With r2SCAN meta-GGA, we obtain for In₂O₃ (space group No. 62) a distance to the convex hull of 223 meV atom⁻¹, a cohesive energy (E_coh) of 4.29 eV/atom and a mass density of 7.78 g/cm³. Measurements on In2O3 (cubic, Ia-3) find a cohesive energy of 4.4626 eV per atom (0 K) and a density of 7.18 g/cm³ (298 K). With r2SCAN meta-GGA, we obtain for Ho2Ti2O7 (space group Fd-3m) (remark: 4f levels left out) a distance to the convex hull of 14 meV atom⁻¹ and a mass density of 7.03 g/cm³. In the lab, it shows a density of 6940 kg/m³. With r2SCAN meta-GGA, we obtain for LiBeP (space group P4/nmm) a distance to the convex hull of 0.0 meV atom⁻¹, a cohesive energy (E_coh) of 3.59 eV/atom and a mass density of 1.99 g/cm³. In the lab, LiBeP (P4/nmm) shows a density of 1.98 g/cm³ (anti-PbFCl type). Calculations on Ba₂SrZr₂O₇ (space group No. 139) with r2SCAN meta-GGA yield a distance to the convex hull of 42 meV atom⁻¹, a cohesive energy (E_coh) of 6.55 eV/atom and a mass density of 5.76 g/cm³.